Simulation summary

We ran r2SCAN+rVV10 on Zn-doped zinc-blende BeO (8.33% of cations replaced) (stress-free, one quasi-random Be44Zn4O48 cell) and found that its average effective coordination number of Be is 4.0, its average length of bonds to Be is 1.651 Å, its average effective coordination number of Zn is 4.0, its average length of bonds to Zn is 1.893 Å, its average effective coordination number of O is 3.8 and its average length of bonds to O is 1.657 Å.